Calculated properties

formula	space group	functional	result	lab value
spinel nickel orthogermanate	-	r2SCAN+U+rVV10	crystallographic density Dx 6.08 g/cm³; signed distance to the hull of all other phases (positive above) -43 meV atom⁻¹	-
Cs3VTe4	Pnma	r2SCAN+rVV10	crystallographic density Dx 4.53 g/cm³; signed distance to the hull of all other phases (positive above) -8 meV atom⁻¹; cohesive energy 3.15 eV atom⁻¹	-
CsAlTe2	I-42d	r2SCAN+rVV10	crystallographic density Dx 4.44 g/cm³; cohesive energy 3.33 eV atom⁻¹	-
ordered Hf₀.₅Ti₀.₅O₂	P1̄	r2SCAN	crystallographic density Dx 7.40 g/cm³; cohesive energy 7.28 eV atom⁻¹	Hf0.5Ti0.5O2 (Pbcn): density 7.21 g/cm³
CoAl₂BO₆	Pnma	r2SCAN+U	crystallographic density Dx 4.23 g/cm³; signed distance to the hull of all other phases (positive above) 45 meV atom⁻¹	-
lead mercury titanium oxide (PbHg₃Ti₄O₁₂)	R3̄	r2SCAN+rVV10	crystallographic density Dx 8.56 g/cm³; signed distance to the hull of all other phases (positive above) 31 meV atom⁻¹; cohesive energy 5.24 eV atom⁻¹	-
La₄TiNb₃VO₁₅	C2/m	r2SCAN	crystallographic density Dx 6.18 g/cm³; signed distance to the hull of all other phases (positive above) 97 meV atom⁻¹; cohesive energy 6.87 eV atom⁻¹; total density of states (TDOS) at EF 0.13 per eV per atom	-
YAlSi	Cmcm	vdW-DF-cx	crystallographic density Dx 3.90 g/cm³; signed distance to the hull of all other phases (positive above) 210 meV atom⁻¹; total density of states (TDOS) at EF 0.54 per eV per atom	-